DFT results

compound, symmetry, theory, C adsorption energy (HSE06) [eV]
(110)-oriented chalcopyrite BeSnAs₂ surface, I4̄2d, the study of adsorption in HSE06 (starting from r²SCAN+rVV10's structures), 3.92